Simulation summary

Task: estimate the rev-vdW-DF2 result for the (110) surface of Mg2Rh3In (P4/mmm) (6.6 Å film).
Answer: work function Φ 4.52 eV

Task: estimate the r2SCAN+rVV10 result for the (001) surface of WMo2O6 (P4_2/mnm) (t_film = 4.0 Å).
Answer: work function Φ 3.36 eV

Task: estimate the hybrid DFT (HSE06) result for the (0001) surface of Ir3Rh (P6_3/mmc) (t_film = 4.4 Å).
Answer: work function Φ 5.55 eV

Q: What does DFT (LDA) give for the (101) surface of ZnIn8 (I4/mmm) (t_film = 8.2 Å)?
A: The work function Φ is 4.16 eV.

Task: estimate the DFT (PBEsol) result for the (110) surface of CoPtNi3 (I4mm) (t_film = 5.5 Å).
Answer: work function Φ 5.17 eV

Task: estimate the SOGGA result for the (11-20) surface of Ru3Ir2Ni (P3m1) (8.1 Å film).
Answer: work function Φ 4.65 eV

Q: What does DFT (PBEsol) give for a (10-10) thin film of TaCrGe (ca. 12 Å thick, in the ordered crystal's own setting, outermost Ta sites occupied by Zr)?
A: The work function Φ is 3.96 eV.

Task: estimate the BLYP result for the (110) surface of Si2C (disilicon carbide) (I4_1/amd) (t_film = 6.9 Å).
Answer: work function Φ 4.68 eV

Task: estimate the SCAN+rVV10 result for the (001) surface of SrCa3Rh (P-1) (t_film = 21.1 Å).
Answer: work function Φ 2.71 eV

Q: What does DFT (PBEsol) give for the (11-20) surface of MgLaNi2Si2 (P-3m1) (t_film = 6.1 Å)?
A: The work function Φ is 3.99 eV.

Q: What does HISS give for the (100) surface of Fr2WOCl5 (I4mm) (t_film = 3.6 Å)?
A: The work function Φ is 4.70 eV.

Task: estimate the MS-B86bl result for the (001) surface of Au3Ag2In2 (P-1) (t_film = 6.6 Å) (remark: doubtful).
Answer: work function Φ 3.71 eV

Q: What does DFT (PBEsol) give for the (110) surface of Sc3Co2Pd (P4/mmm) (t_film = 6.7 Å)?
A: The work function Φ is 3.93 eV.

Q: What does HISS give for the point defect O_{N} (3-fold site) in a sheet of W2N3 (ditungsten trinitride) (1/21 substitution)?
A: The work function Φ is 7.89 eV.

Q: What does DFT (LDA) give for a (100) thin film of RhPt2Zn (~8 Å thick ({110} of the parent tetragonal lattice), outermost Pt replaced by Ir)?
A: The work function Φ is 5.53 eV.

Q: What does DFT (r2SCAN) give for the (010) surface of Sr5AgO6 (C2/m) (t_film = 15.8 Å)?
A: The work function Φ is 1.93 eV.

Task: estimate the DFT (r2SCAN) result for a (010) thin film of La3Bi7 (approx. thickness 13 Å, As instead of the outermost Bi).
Answer: work function Φ 3.38 eV

Q: What does TM give for the (100) surface of Mg2Ir2Si (P4/mbm) (t_film = 6.1 Å)?
A: The work function Φ is 3.93 eV.

Q: What does hybrid DFT (HSE06) give for the (10-10) surface of Sc3ZnGa3Ge2 (P-62m) (t_film = 5.9 Å)?
A: The work function Φ is 3.35 eV.

Task: estimate the DFT (r2SCAN) result for the (001) surface of V2MoGe6 (C222) (t_film = 13.2 Å) (remark: doubtful).
Answer: work function Φ 4.43 eV

Q: What does rev-vdW-DF2 give for the (100) surface of RuPdGeSi (Pmn2_1) (t_film = 9.4 Å)?
A: The work function Φ is 4.87 eV.

Q: What does hybrid DFT (HSE06) give for the (110) surface of Sc2PtPd (Fm-3m) (t_film = 13.8 Å)?
A: The work function Φ is 3.59 eV.

Task: estimate the DFT (PBEsol) result for the (10-10) surface of Ti2Ni3Cu3 (R32) (t_film = 9.8 Å).
Answer: work function Φ 4.36 eV

Task: estimate the hybrid DFT (HSE06) result for the (110) surface of MgFe4Rh5 (P4/mmm) (t_film = 8.4 Å).
Answer: work function Φ 4.50 eV